First-principles data

InGaZnO4 (amorphous), O atom (bonded to 1 Ga and 2 Zn; 3.78 Å from the defect) at interstitial H (charge -1; as a hydroxyl; nearest metals Zn at 2.6 Å, Zn at 2.7 Å, In at 2.7 Å, Ga at 3.1 Å and Ga at 3.3 Å) by HSE06 on r2SCAN geometries (remark: such values missed their lab check; a learned potential made the glass; metals trap two of the electrons, and in HSE06 such forms are almost never as stable as charge +1; includes a lasting rearrangement of the glass) => quadrupole coupling C_Q of ¹⁷O 5.10 MHz